According to EAM (force field), Fe4Ni3Pt (I4/mmm, No. 139) has a bulk modulus B of 159 GPa. At the PET-OMAD-S (machine-learned potential) level, Zr2NbCN2 (I4/mmm, No. 139) shows a bulk modulus B of 233 GPa.